When CuAg2O (space group C2/m) is calculated with PBEsol+U (remark: doubtful: it includes the strain energy of another functional's geometry), the alloy formation enthalpy from the P$\bar{3}$1m parent compounds Ag$_3$O and Cu$_3$O is 7.848 meV atom⁻¹.